crystal  space group  system  theory  remark  result
IrCo2Cu2Al  Imm2  -  GGA-PBEsol  without LO-TO splitting  highest optical phonon frequency at Γ 357 cm^-1
MgHg4Zn2S7  Imm2  -  PBEsol+D3  doubtful: it includes the strain energy of another functional's geometry  E_f -0.6 eV/atom
ordered Cd0.3Hg0.1Zn0.6S  Pm  -  r²SCAN  -  volume 22 Å^3/atom
BiSF  P6_3mc  fixed BiSeF cell  TASK  -  electron effective mass m* 0.54 m_e